When the band of the antisymmetric Si-H stretch of SiH3 bonded to O (one mode per cell) at the reacting site after the step Hf-O-H* + SiH3(NiPr2) → Hf-O-SiH3* + HNiPr2 (earlier: HfCl4 binds at O-H and loses Cl as HCl, then H2O replaces the grafted group's Cl with OH, releasing HCl (three times)) on (101) surface of α-cristobalite SiO$_2$ with 4.9 Q³ silanols/nm² (simulation cell of 1.6 nm²) is calculated with PBEsol (remark: the product may have lower forms), the average bond length for the stretching mode is 1.499 angstrom.

When the band of the Ge-H stretch of GeH bonded to Ge and two Si (one mode per cell) at the reacting site after the step H2O(g) → OH* + H* (at the two atoms of one dimer (bare Ge and bare Ge)) on Si(001)-(2×1):H surface (termination intact outside the sites involved) (simulation cell of 2.4 nm²) is calculated with r2SCAN+rVV10 (remark: the product may have lower forms), the average bond length for the stretching mode is 1.538 angstrom and the Cartesian IFC between the bonded atoms in the bond direction is 15.2 eV/Å².